compound & symmetry & theory & perceptual lightness L* & a* & color parameter b* & chroma C* \\
\hline
Ni₃AuSi₆ & R3̄m & DFT (r2SCAN) & 75 & 1 & 0.00 & 1 \\
Y₂ZrN₃ & I4/mmm & DFT (r2SCAN) & 34 & 9 & -27 & 28 \\